[PBEsol] Sc8AlInBi2N4 (space group Imm2, orthorhombic): E_f = -1.3 eV/atom
[MS0] Sc3InGaN5 (space group Imm2, orthorhombic) (remark: doubtful: it includes the strain energy of another functional's geometry): E_f = -1.1 eV/atom
[r2SCAN] BaSrNi4Zn6 (space group Amm2, orthorhombic): E_f = -0.2 eV/atom
[r2SCAN] HfTi3C3N (space group R3m, rhombohedral): E_f = -1.3 eV/atom
[PET-MAD-S 1.6 (machine-learned potential)] CaY2Au2ZnIn3 (space group Imm2, orthorhombic): E_f = -0.7 eV/atom
[TM] Mg4IrPdGe2 (space group P-6m2, hexagonal): E_f = -0.4 eV/atom
[rVV10] In3Ga3STe5 (space group Cm, monoclinic): E_f = -0.3 eV/atom
[LDA] HfZrSSe3 (space group Cm) (remark: doubtful: it includes the strain energy of another functional's geometry): E_f = -1.4 eV/atom
[LDA] Ti2RuSi2 (space group P4/mbm, tetragonal) (remark: doubtful: it includes the strain energy of another functional's geometry): E_f = -0.8 eV/atom
[PET-OMat-S (machine-learned potential)] Mn3Al2B2 (space group Cmmm, orthorhombic): E_f = -0.4 eV/atom
[vdW-DF-C09] LiCdInSe3 (space group Cm, monoclinic) (remark: doubtful: it includes the strain energy of another functional's geometry): E_f = -0.8 eV/atom
[PET-OMAD-S (machine-learned potential)] YGaN2 (space group P3_121, trigonal): E_f = -1.1 eV/atom